Computed values

Compound; Space group; Case; Functional; Remark; Result
GaTiO; #129; -; HSE; -; volume 14 Å³ per atom
CuSiNS; #186; -; r²SCAN; -; formation energy 0.5 eV per atom
KY2NbO6; R3; -; OFR2; -; formation energy -3.1 eV per atom
KNa2Sb; #225; +0.8% biaxial strain in the (001) plane; PET-MAD-S 1.6 (machine-learned potential); -; volume 29 Å³ per atom
Na2Hf2O5; #12; -0.75% uniaxial strain along [100]; r²SCAN; -; "lattice constant a 12.52 Å; lattice constant b 3.874 Å; lattice constant c 6.058 Å; density 5.475 g/cm³; mean distance to the nearest neighbour 2.015 Å; shortest distance from O to its first shell of neighbours 1.875 Å"
BeZnSi2Bi4; #82; -; GGA-PBEsol; -; "elastic constant C44 32.35 GPa; Poisson's ratio (Hill average) 0.279; longitudinal speed of sound in a polycrystal 3.410 km/s; transverse speed of sound in a polycrystal 1.889 km/s; elastic Debye temperature 205.3 K"
ordered Mg0.25Hg0.25Zn0.5Te; #121; -; AM05; doubtful: it includes the strain energy of another functional's geometry; formation energy -0.4 eV per atom
Zr2TiNbN4; #156; -; HISS; -; density of states within about 0.2 eV of the Fermi level 0.314 states/eV per atom
CuIn2PS2; I-4m2; -; GGA-PBEsol; -; volume 22 Å³ per atom
ZrRhAs; #216; -; DFT-LDA; -; volume 18 Å³ per atom
K2HSeI; #11; -; r²SCAN; -; "mean electronic relative permittivity 2.829; long-wavelength refractive index (mean over directions) 1.682"
MgLa2Y; #119; -; GGA-PBEsol; -; volume 31 Å³ per atom